Computed values

Crystal & Space group & Case & Theory & QTAIM charge of the Sr atom with the defect in the 0 charge state [e] & QTAIM charge of the Sr atom with the defect in the -1 charge state [e] \\
\hline
wurtzite InN & P63mc & Sr on In's site & r2SCAN & 1.47 & 1.45 \\